Q: What does r²SCAN+U give for Rb3Mn2F7 (#139)?
A: The volume is 16.7 Å3/atom.